Computed values

Within PET-OMAD-S (machine-learned potential), Ba2RhTaO6 (Fm-3m) is found to have a GH of 97.67 GPa, a VRH Young's modulus of 247.3 GPa, a C11 of 345.7 GPa, a C12 of 91.42 GPa, a C44 of 81.81 GPa and a Poisson's ratio (Voigt–Reuss–Hill average) of 0.266.

RuCuBi2O6 (R3) was studied in SevenNet-l3i5 (machine-learned potential) (remark: not the ground state), where its GH equals 22.03 GPa, its VRH Young's modulus equals 55.75 GPa, its C11 equals 128.6 GPa, its C12 equals 91.96 GPa, its C13 equals 13.00 GPa and its C33 equals 22.66 GPa.

Within MACE-MPA-0 (machine-learned potential), Zr3ZnGa3Ge2 (P-62m) is found to have a GH of 30.42 GPa, a VRH Young's modulus of 83.48 GPa, a C11 of 126.3 GPa, a C12 of 105.9 GPa, a C13 of 79.67 GPa and a C33 of 205.3 GPa.

MgNbRuIr (F-43m) was studied in PBEsol, where its GH equals 108.8 GPa, its VRH Young's modulus equals 280.6 GPa, its C11 equals 359.6 GPa, its C12 equals 153.8 GPa, its C44 equals 112.9 GPa and its Poisson's ratio (Voigt–Reuss–Hill average) equals 0.290.

Within PET-OMAD-S (machine-learned potential), MgAgP (P4/nmm) is found to have a GH of 34.34 GPa, a VRH Young's modulus of 90.88 GPa, a C11 of 142.3 GPa, a C12 of 39.80 GPa, a C13 of 68.36 GPa and a C33 of 137.2 GPa.

Within PET-MAD-S 1.6 (machine-learned potential), LiCdIrH6 (F-43m) is found to have a GH of 27.37 GPa, a VRH Young's modulus of 72.54 GPa, a C11 of 110.1 GPa, a C12 of 48.67 GPa, a C44 of 25.34 GPa and a Poisson's ratio (Voigt–Reuss–Hill average) of 0.325.

Within HSE06, NaZn2AlSe3S (Cm) is found to have a GH of 19.53 GPa, a VRH Young's modulus of 52.14 GPa, a highest Γ-point phonon frequency of the simulation cell of 421.9 cm⁻¹, a Poisson's ratio (Voigt–Reuss–Hill average) of 0.335, a longitudinal sound speed in the polycrystalline material of 4.482 km/s and a speed of sound (shear waves, polycrystal) of 2.235 km/s.

CsRbPtH2 (R3m) was studied in SevenNet-l3i5 (machine-learned potential) (remark: doubtful: it relaxed to a cell whose proportions differ from the given one's by over 8%), where its GH equals 5.25 GPa, its VRH Young's modulus equals 13.86 GPa, its C11 equals 15.81 GPa, its C12 equals 7.95 GPa, its C13 equals 10.65 GPa and its C33 equals 35.06 GPa.